Simulation summary

At the SevenNet-0 (machine-learned potential) level, the V(N)^0 defect (site 1 of 6) in trigonal In2GaN3 (space group P3m1, #156) (36-site supercell, all Δμ = 0 relative to the elemental phases) shows an E_form of 1.04 eV.
At the DFT-PBEsol level, the (11-20) surface of ZnAl3C3 (space group R3m) (8.4 Å film) shows a surface energy γ of 1.89 J m⁻².
At the DFT-PBEsol level, the (111) surface of bcc Fe (space group Im-3m) (4.8 Å film) shows a surface energy γ of 3.21 J m⁻². When Fe (Im-3m) is measured, the mean surface energy is 1.95 J/m².
At the MACE-MPA-0+D3(BJ) (machine-learned potential) level, La4Pt4BiSb3 (space group P-43m) shows a V/N of 25.9 Å^3/atom.
At the DFT-PBE level, the (101) surface of tetragonal CoSn2 (cobalt distannide) (space group I4/mcm, #140) (8.2 Å thick film) shows a density of states within about 0.2 eV of the Fermi energy of 0.704 states/eV per atom.
According to DFT-PBEsol, a (110)-oriented orthorhombic PdNiSi2 surface (space group Pmm2, #25) (11.4 Å thick film) has a surface energy γ of 1.00 J m⁻².
At the DFT-r2SCAN level, the W(Hf) defect in hexagonal Ta2Hf2CN3 (space group P-6m2, #187) (on 1 of 8 sublattice sites) (remark: doubtful) shows a ΔE_sub of 3.65 eV.
At the PET-MAD-S 1.6 (machine-learned potential) level, the Sb(In)^0 defect in triclinic InSbTe3 (space group P-1, #2) (30-site supercell, all Δμ = 0 relative to the elemental phases) shows an E_form of 0.76 eV.